First-principles data

[optB86b-vdW] an antiparallel bilayer of HfS2 sliding from AbC AcB to AbC BaC stacking, at +4% biaxial strain, sites lettered from the bottom, anions in capitals (remark: not checked against measurements): interlayer shear strength = 247 MPa
[rev-vdW-DF2] antiparallel-stacked SnS₂ bilayer (interlayer sliding, AbC AcB → AbC BaC), layers pressed together at 2 GPa, registry given from bottom to top, anions as capital letters (remark: not checked against measurements): interlayer shear strength = 795 MPa
[LDA] bilayer of PtSSe (Se-Pt-S from the bottom) on GaS sliding from AbbA BcA to AbbA CaB stacking, stacking order: bottom → top, anions: uppercase, in-plane lattices: strained to match (remark: not checked against measurements): peak interlayer shear stress (out of AbbA CaB stacking) = 446 MPa
[optB86b-vdW] a parallel bilayer of WSi2N4 on MoSi2N4 sliding from AbBcBbA BcCaCcB to AbBcBbA CaAbAaC stacking, sites lettered from the bottom, anions in capitals, strained to a common lattice (remark: not checked against measurements): peak interlayer shear stress (out of AbBcBbA CaAbAaC stacking) = 478 MPa